Calculated properties

Within r2SCAN+D3(BJ), Bi2N [R-3m] is found to have a compression modulus of 66 GPa.
Within LDA, KBrCl2 [R-3m] is found to have a compression modulus of 21 GPa.
Within GGA-PBEsol, ordered CaInI1.5Cl1.5 [Cm, No. 8] is found to have a compression modulus of 17 GPa.
Pt9MgAl2 [P-3m1, No. 164] was studied in r²SCAN, where its compression modulus equals 232 GPa.
Pb5S4Se [C2/m] was studied in GGA-PBEsol, where its compression modulus equals 59 GPa.
HgSnSe [P3m1] was studied in GGA-PBEsol, where its compression modulus equals 29 GPa.
Within PET-OMAD-S (machine-learned potential), Hf2TiSiO8 [I-4m2, No. 119] is found to have a compression modulus of 216 GPa.
ordered W0.25Mo0.75N [Pmm2, No. 25] was studied in GGA-PBEsol, where its compression modulus equals 381 GPa.
Within GGA-PBEsol, ordered AuIn0.5Ga0.5O2 [Pmma, No. 51] is found to have a compression modulus of 150 GPa.
Within HSE, Ca2CdSO6 [R-3, No. 148] is found to have a compression modulus of 146 GPa.
Within PET-MAD-S 1.6 (machine-learned potential), Lu2S2Se [Immm] is found to have a compression modulus of 54 GPa.
Mn2Fe4Al3Sn3 [Imm2, No. 44] was studied in MACE-MPA-0 (machine-learned potential), where its compression modulus equals 95 GPa.
Fe9SnSi2 [Immm, No. 71] was studied in GGA-PBEsol, where its compression modulus equals 219 GPa.
Y6P3TeS2 [C2/m] was studied in GGA-PBEsol, where its compression modulus equals 88 GPa.
LaAuZnSb2 [P3m1, No. 156] was studied in GGA-PBEsol, where its compression modulus equals 59 GPa.
Cd3Pt4Cu [I4/mmm, No. 139] was studied in GGA-PBEsol, where its compression modulus equals 181 GPa.
Within GGA-PBEsol, CsNaCdO2 [C2/m] is found to have a compression modulus of 41 GPa.
Ti6InSn2 [P-62m] was studied in GGA-PBEsol, where its compression modulus equals 117 GPa.
Hf3Te2Se [R32, No. 155] was studied in optB88-vdW, where its compression modulus equals 107 GPa.
RaSe2 [C2/c] was studied in GGA-PBEsol, where its compression modulus equals 33 GPa.
Within vdW-DF2, LaAgOSe [P4/nmm, No. 129] is found to have a compression modulus of 60 GPa.
Ti2Zn5Ir [I4/mmm, No. 139] was studied in PET-OMAD-S (machine-learned potential), where its compression modulus equals 136 GPa.
BaCa2I5Br [Cm, No. 8] was studied in GGA-PBEsol, where its compression modulus equals 15 GPa.
Within PET-OMAD-S (machine-learned potential), Ti2RuZn [P4/mmm, No. 123] is found to have a compression modulus of 152 GPa.